With PET-OMat-S (machine-learned potential), we obtain for cubic In1 Ir1 Mn2 (space group F4̄3m, cubic) (remark: not the ground state) a formation energy of 0.0 eV per atom.